Simulation summary

Crystal; Case; Functional; Remark; Result
clean (001) surface of silicon with 2×1 periodicity; reaction Si2H6(g) → Si2H5* + H* (dissociative adsorption) at neighbouring atoms of two dimers in one row (bare Ge and bare Ge), 2.36 nm² cell; transition-state theory on r2SCAN+rVV10; "this method missed its lab check on barriers; a state with two lone dangling bonds may have a lower, spin-polarized form"; "log10(k/s⁻¹) from the adsorbed state at 800 °C 9.6; log10(k/s⁻¹) from the adsorbed state at 1000 °C 10.0"
amorphous SiO₂ surface with an OH density of 4.1 nm⁻²; reaction O-H* + Si(OMe)4 → O-Si(OMe)3* + MeOH (first ligand exchange), 1.45 nm² cell; transition-state theory on r2SCAN+rVV10; "this method missed its lab check on barriers; a higher saddle may lie on the way; one patch of a glass that a learned potential made"; "log10(k/s⁻¹) from the adsorbed state at 100 °C -2.4; log10(k/s⁻¹) from the adsorbed state at 200 °C 0.7; log10(k/s⁻¹) from the adsorbed state at 300 °C 2.7; log10(k/s⁻¹) from the adsorbed state at 400 °C 4.1"
otherwise bare Si(001)-(2×1); "reaction SH* → S* + H* (decomposition of an adsorbed fragment; the group's H moves to a surface Si atom that is two bonds from its site, and its S atom bonds to a surface Si atom that is two bonds from its site) at the two atoms of one dimer (Si-SH and Si-H), 2.36 nm² cell"; transition-state theory on rev-vdW-DF2//r2SCAN+rVV10; "r2SCAN+rVV10 missed its lab check on barriers; a spin crossing wasn't calculated"; "base-10 logarithm of the rate constant (s⁻¹) at 400 °C, with the start of the path as the reference state 8.0; base-10 logarithm of the rate constant (s⁻¹) at 600 °C, with the start of the path as the reference state 9.0; base-10 logarithm of the rate constant (s⁻¹) at 800 °C, with the start of the path as the reference state 9.6; base-10 logarithm of the rate constant (s⁻¹) at 1000 °C, with the start of the path as the reference state 10.1"